Calculated properties

Calculations on LaMn2Al2C in P4/mmm with r2SCAN+rVV10 yield a mean density of states in a window of roughly ±0.4 eV centred on EF of 0.445 states/eV per atom, a near-EF spin polarization of 21.88 % and a largest atomic spin magnetic moment of 2.853 μ_B.

With DFT-r2SCAN, we obtain for La(Nb) in L12 NbRu3 (1 in 8) a mean density of states in a window of roughly ±0.4 eV centred on EF of 1.089 states/eV per atom.

With DFT-HSE06, we obtain for neutral Zn(Hf) in Hf2VZn in P4/mmm (32-atom cell) a mean density of states in a window of roughly ±0.4 eV centred on EF of 0.478 states/eV per atom, a near-EF spin polarization of -26.73 %, a net spin magnetic moment per cell of 19.06 μ_B and a largest atomic spin magnetic moment of 2.338 μ_B.

With DFT-PBEsol, we obtain for Sn(Sb) (4-fold site) in Sr2Ir4InSb3 in C222 (1 in 9) a mean density of states in a window of roughly ±0.4 eV centred on EF of 0.566 states/eV per atom.

Calculations on Mg6RhAg in C2/m with DFT-HSE06 yield a mean density of states in a window of roughly ±0.4 eV centred on EF of 0.281 states/eV per atom.

Calculations on LiMoOsAl in F-43m with DFT-HSE06 yield a mean density of states in a window of roughly ±0.4 eV centred on EF of 0.100 states/eV per atom.

Calculations on V2CoAl in I4/mmm with DFT-r2SCAN yield a mean density of states in a window of roughly ±0.4 eV centred on EF of 0.758 states/eV per atom, a near-EF spin polarization of -1.17 % and a largest atomic spin magnetic moment of 0.974 μ_B.

Calculations on Bi(Ti) in NiAs-type titanium monosulphide (1 in 18) with TM yield a mean density of states in a window of roughly ±0.4 eV centred on EF of 0.655 states/eV per atom.

Calculations on Cu3Ga in Pm-3m with DFT-PBEsol yield a mean density of states in a window of roughly ±0.4 eV centred on EF of 0.299 states/eV per atom.

Calculations on NiAlSn in F-43m with LAK yield a mean density of states in a window of roughly ±0.4 eV centred on EF of 0.315 states/eV per atom.

With BLYP, we obtain for neutral Hf(Nb) in HfNb2IrO8 in Cmmm (24-atom cell) a mean density of states in a window of roughly ±0.4 eV centred on EF of 0.107 states/eV per atom.

With DFT-r2SCAN, we obtain for Fe substituting for Zr (12-fold site) in Zr5Te4 in I4/m (1 in 15) a mean density of states in a window of roughly ±0.4 eV centred on EF of 0.564 states/eV per atom, a near-EF spin polarization of -2.21 %, a net spin magnetic moment per cell of 2.027 μ_B and a largest atomic spin magnetic moment of 2.807 μ_B.

Calculations on Ge(C) in Ti3CN2 in P21/m (1 in 4) with DFT-PBEsol yield a mean density of states in a window of roughly ±0.4 eV centred on EF of 0.382 states/eV per atom.

With MS-B86bl, we obtain for Se(Te) in A15 Nb3Te (6.25% Se) a mean density of states in a window of roughly ±0.4 eV centred on EF of 0.530 states/eV per atom.

With DFT-r2SCAN, we obtain for V2Al2B in Amm2 a mean density of states in a window of roughly ±0.4 eV centred on EF of 0.562 states/eV per atom.

Calculations on Pd(Al) in D03 Cu3Al (1 in 8) with DFT-r2SCAN yield a mean density of states in a window of roughly ±0.4 eV centred on EF of 0.261 states/eV per atom.

With DFT-PBEsol, we obtain for a neutral Pd vacancy (site 2 of 2) in Pt12Pd3Ga in P4/mmm (32-atom cell) a mean density of states in a window of roughly ±0.4 eV centred on EF of 1.203 states/eV per atom.

With DFT-PBEsol, we obtain for neutral V(As) in Sc4BiAsSe2 in P2/m (32-atom cell) a mean density of states in a window of roughly ±0.4 eV centred on EF of 0.506 states/eV per atom.

Calculations on As(Nb) in A15 triniobium aluminide (1 in 24) with HISS yield a mean density of states in a window of roughly ±0.4 eV centred on EF of 0.692 states/eV per atom.

With r2SCAN+rVV10, we obtain for a neutral Pd-on-Rh antisite in Y5Rh2Pd in Fmmm (32-atom cell) a mean density of states in a window of roughly ±0.4 eV centred on EF of 0.811 states/eV per atom.

With rev-vdW-DF2, we obtain for In(Al) in HfTi2Al4 in I4/mmm (1 in 16) a mean density of states in a window of roughly ±0.4 eV centred on EF of 0.742 states/eV per atom.

Calculations on NbO (niobium(II) oxide) in Pm-3m with TM yield a mean density of states in a window of roughly ±0.4 eV centred on EF of 0.399 states/eV per atom.

With r2SCAN+rVV10, we obtain for neutral V(Ta) in TaNi6Zn in P4/mmm (32-atom cell) a mean density of states in a window of roughly ±0.4 eV centred on EF of 0.676 states/eV per atom, a near-EF spin polarization of -57.64 %, a net spin magnetic moment per cell of 6.391 μ_B and a largest atomic spin magnetic moment of 0.485 μ_B.

Calculations on Sn(Au) in Nb3Au2 in I4/mmm (1 in 10) with DFT-HSE06 yield a mean density of states in a window of roughly ±0.4 eV centred on EF of 0.450 states/eV per atom.

With optB88-vdW, we obtain for VNi2Si3 in P-4m2 a mean density of states in a window of roughly ±0.4 eV centred on EF of 0.635 states/eV per atom.

With DFT-r2SCAN, we obtain for Si(In) (site 3 of 3) in In3Ga3P2Sb4 in Cm (1 in 9) a mean density of states in a window of roughly ±0.4 eV centred on EF of 0.119 states/eV per atom.

With WC, we obtain for BaRhAl6 in P4/mmm a mean density of states in a window of roughly ±0.4 eV centred on EF of 0.384 states/eV per atom.

With DFT-r2SCAN, we obtain for SnGe3CSi7 in Cm a mean density of states in a window of roughly ±0.4 eV centred on EF of 0.107 states/eV per atom.

With r2SCAN+D3(BJ), we obtain for a neutral Se vacancy (site 5 of 8) in Hf4ZrSe8Te2 in P3m1 (45-atom cell) a mean density of states in a window of roughly ±0.4 eV centred on EF of 0.275 states/eV per atom.

With DFT-PBEsol, we obtain for TaTcIrAl in F-43m a mean density of states in a window of roughly ±0.4 eV centred on EF of 0.087 states/eV per atom.

Calculations on Sc4Ni6Sn3Ge in Pm with DFT-PBEsol yield a mean density of states in a window of roughly ±0.4 eV centred on EF of 0.655 states/eV per atom and a mixing enthalpy with respect to R3m Sc2Ni3Sn2 and R3m Sc2Ni3Ge2 of 6.865 meV atom⁻¹.

With DFT-PBEsol, we obtain for Cd(Au) in Pt3Au2 in P-3m1 (1 in 14) a mean density of states in a window of roughly ±0.4 eV centred on EF of 0.919 states/eV per atom.